Formula	Space group	Case	Method	Computed widest gap in the density of states around EF [eV]	Computed energy of the lowest unoccupied state relative to the highest occupied state [eV]	expt.
Zn4SSeTe2	P3m1	neutral S-on-Te antisite (site 2 of 2), 32-atom cell	PBE+D3(BJ)	0.346	0.346	-
LaOBiTe₂	Cmme	Se_Te (5-fold site), 1 of 12 replaced	HSE06@PBE	0.939	0.939	-
Bi₂ZrWO₈	C2	-	GGA-PBEsol	2.134	2.134	-
wurtzite BeO	-	Oᵢ⁰, 36-atom simulation cell, +2.4% equibiaxial strain parallel to (0001)	GGA-PBE	5.704	5.704	undoped BeO (P63mc): band gap = 10.6 eV
Al₂CTe	R3m	Teᵢ⁰, cell size N_atoms = 28	HSE06	0.594	0.594	-
ScInSi₂O₇	C2	Sb_Si, 1 of 6 replaced	r2SCAN+D3(BJ)-ATM	2.222	0.536	-
LiNbO3-type ZnGeO3	R3c	-	GGA-PBE	1.730	1.730	-
Cd₃Zn₃S₅Se	P3m1	Bi_S (site 3 of 5), 1 of 15 replaced	HSE06	0.910	0.000	-